DFT results

HfO2(-111) (monoclinic, fluorinated, 18.3 F/nm²), recoil ejection of HfF5 from the surface, outward-normal kick to the whole HfF5 group incl. shared ligands, 3 Hf-O and 7 F-Hf bonds to the surface, Hf 1.78 Å below the highest atom, 1.31 nm² cell, 0 K, one trajectory, 11.4 eV recoil, departing fragment = kicked atoms plus ligands that stayed on them, minus any that broke away by r²SCAN molecular dynamics (remark: may be off, as the trajectory didn't conserve energy well) → sphere-projected magnetic moment of the leaving fragment at 312.92 fs 0.00 μB, sphere-projected magnetic moment of the leaving fragment at 399.1 fs 0.00 μB, sphere-projected magnetic moment of the leaving fragment at 477.1 fs 0.00 μB, sphere-projected magnetic moment of the leaving fragment at 558.1 fs 0.00 μB